Crystal	Space group	Functional	Plasma frequency [eV]	rms electron group velocity at EF [×10⁵ m/s]	Product of resistivity and mean free path [×10⁻¹⁶ Ω m²]	Minimum plasma frequency [eV]	Maximum plasma frequency [eV]	Electrical resistivity times electron mean free path (ρ·λ) for transport along the best axis [×10⁻¹⁶ Ω m²]
BaAu6Al	R-3m	DFT-r2SCAN	4.37	8.67	23.7	2.27	5.10	17.5
rhombohedral Y8GeSb4Se3	R-3m	r2SCAN+rVV10	3.48	7.23	29.5	3.44	3.50	29.2